crystal  system  theory  remark  result
loss of one H atom from adsorbed SiH2 to the Ru(10-11) surface, leaving SiH* and H*  -  harmonic transition-state theory on rev-vdW-DF2  this method missed its lab check on barriers  log10 of the forward rate constant in s⁻¹ at 200 °C 13.0; log10 of the forward rate constant in s⁻¹ at 300 °C 13.1; log10 of the forward rate constant in s⁻¹ at 400 °C 13.1; log10 of the reverse rate constant in s⁻¹ at 300 °C, per site at unit coverages 5.6
reaction Co(iPr-amd)* → Co(CH3CH(CH3)NC(CH3)NC(CH3)CH3)* + H* on Co/Si-terminated CoSi(100)  iPr-amd: N,N'-diisopropylacetamidinate  harmonic transition-state theory on optB88-vdW//rev-vdW-DF2  the same calculation in rev-vdW-DF2 missed its lab check on barriers; the barrier may be too low, as DFT didn't follow the whole path  log10 of the forward rate constant in s⁻¹ at 200 °C 1.9; log10 of the forward rate constant in s⁻¹ at 300 °C 3.9; log10 of the forward rate constant in s⁻¹ at 400 °C 5.4; log10 of the reverse rate constant in s⁻¹ at 300 °C, per site at unit coverages 4.3
oxidation of the Si–Ge bond in the SiGe cluster model Si(GeH3)2(OH)-GeH3 by H2O2 in aqueous solution  reactants plus 3 explicit H2O, etchant conc. 1 M, multistep oxidative route  B3LYP-D4/C-PCM  this method missed its lab check; ωB97M-V's barriers for Ge and SiGe are far above those from measured etch rates  free energy rise between the two structures that determine the ωB97M-V barrier (25 °C) 81.6 kJ/mol
wz-AlN with B on 16.7% of all cation sites, ordered into alternate cation layers along c  Al40B8N48 supercell, cell shape and volume relaxed to zero stress  r2SCAN+rVV10  -  theoretical density 3.286 g/cc; effective polar phonon frequency perpendicular to the c axis 639 1/cm; effective polar phonon frequency (∥ c) 647 1/cm
IrHF2⁺ + H + 2e⁻ channel in electron ionization of gaseous IrH2F2  -  PBE0-D3(BJ)//ωB97X-D3(BJ)  not checked against measurements  thermochemical threshold at 0 K 12.78 eV
bare W(110)  reaction Mo(CO)6 → Mo(CO)5* + CO* at a full inhibitor layer of ethanethiol (bound by EtSH → C2H5S* + ½ H2; 6.1 per nm²), 1.48 nm² cell, gas at 10 Pa  transition-state theory on r2SCAN+rVV10  not checked against measurements; the inhibitors move aside, over an unknown barrier; with estimated vibrations  log10 of the site-normalized net reaction rate in s⁻¹ at 150 °C, with competing channels neglected -26.2; log10 of the site-normalized net reaction rate in s⁻¹ at 250 °C, with competing channels neglected -21.7; log10 of the site-normalized net reaction rate in s⁻¹ at 350 °C, with competing channels neglected -18.6
one Nb atom on free-standing monolayer h-BN with a six-atom hole (one ring) whose 6 rim atoms each carry one H  -  RPBE on r2SCAN+rVV10 geometries  not checked against measurements  through-plane migration barrier across the sheet from the landing site 0.29 eV; trans-sheet penetration energy barrier measured from the deepest adsorption or binding site 0.44 eV
gas-phase CoF2⁺ production via e⁻ + CoF2(NH2) → CoF2⁺ + NH2 + 2e⁻  -  CCSD(T)//ωB97X-D3(BJ)  not checked against measurements  thermochemical threshold at 0 K 12.88 eV